Simulation summary

| compound | space group | system | method | remark | result | experiment |
|---|---|---|---|---|---|---|
| In₄AlN₅ | I4̄m2 | - | DFT (r2SCAN) | - | electron effective mass 0.06 m_0 | - |
| cadmium telluride | R3m | - | DFT (r2SCAN) | doubtful | ε_∞ (isotropic average) 7.351; directionally averaged long-wavelength refractive index 2.711 | CdTe (F-43m): refractive index 2.67 (below the gap); CdTe (phase not stated): electronic permittivity 7.2 (single crystal, 80 K, polished on pitch, infrared reflectivity) |
| beryllium telluride | P4₂/mnm | +1% uniaxial deformation along [110] | SevenNet-l3i5 (machine-learned potential) | - | volume per atom 24 Å3/atom | - |
| MgIrZn | Amm2 | - | PET-MAD-S 1.6 (machine-learned potential) | without LO-TO splitting | ω_max(Γ) 340 1/cm | - |
| TiAgAl | P6₃/mmc | - | DFT (r2SCAN) | without LO-TO splitting | ω_max(Γ) 311 1/cm | - |
| Zn₆HgS₆Se | R3m | - | DFT (PBEsol) | - | volume per atom 20 Å3/atom | - |
| YNbSe4 | C2/c | -1% biaxial strain in the (010) plane | PET-MAD-S 1.6 (machine-learned potential) | - | lowest q = 0 optical phonon frequency ν_opt (minus sign if imaginary) 58.51 1/cm | - |
| Ga₃Al₂P₃Sb₂ | R3m | - | PET-OMAD-S (machine-learned potential) | - | polycrystalline shear modulus in the Voigt-Reuss-Hill approximation 33.12 GPa; VRH Young's modulus 84.97 GPa; C11 110.0 GPa; C12 42.47 GPa; C13 38.18 GPa; C33 129.8 GPa | - |
| Sr₆Ag₃AlSn₂ | C2 | +2% uniaxial deformation along [001] | SevenNet-0 (machine-learned potential) | - | volume per atom 35 Å3/atom | - |
| Na₂ZnSiS₄ | I4̄ | - | optB88-vdW | - | volume per atom 22 Å3/atom | - |
| RbIrS₂ | P3̄m1 | cell parameters taken from KIrS₂ | hybrid DFT (HSE06) | - | computed lowest direct bandgap 2.617 eV | - |
| K₂TlInBr₄ | P2/m | - | DFT (PBEsol) | - | electron effective mass 0.41 m_0 | - |
| BaEuRu₂Ir₂Ge₄ | C222 | - | hybrid DFT (HSE06) | - | magnetic moment 0.7 μB/atom | - |
| hexagonal iron germanide | - | -1.2% uniaxial deformation along [11̄00] | WC | - | DOS near E_F (about ±0.2 eV) 0.789 states/eV per atom; degree of spin polarisation around E_F -46.25 %; maximum local spin moment 1.527 μ_B | unstrained FeGe (hexagonal, P6/mmm): ordered moment 1.67 μB (for Fe, 4.2 K) |
| SrCaC₄N₄S₄ | C2 | - | PET-OMAD-S (machine-learned potential) | - | lowest q = 0 optical phonon frequency ν_opt (minus sign if imaginary) 50.54 1/cm | - |
| Ga₂Al₂Te₃S₃ | Cm | - | r2SCAN+rVV10 | without LO-TO splitting | ω_max(Γ) 382 1/cm | - |